Q: What does RPBE give for near-interface trivalent germanium (two Ge back bonds, one O back bond), GeO2 on Ge(001) (0.9 Å into the Ge from interface 1, total charge 0, reaction: Ge-H + H′2 → Ge-H′ + HH′) (remark: one path at one site in one model; an end point may not be fully relaxed; more than one step, with one saddle converged; not checked against measurements)?
A: The forward energy barrier is 2.29 eV.

Task: estimate the HISS result for O vacancy in the vicinity of the a-InGaZnO4/a-SiO2 interface (2.2 Å into the amorphous InGaZnO4 from interface 1, total charge +2, reaction: H in the O vacancy + H on a nearby anion → the vacancy + H2) (remark: one path at one site in one model; not checked against measurements).
Answer: forward energy barrier 0.99 eV, reverse barrier 0.39 eV and reaction energy (negative = exothermic) 0.60 eV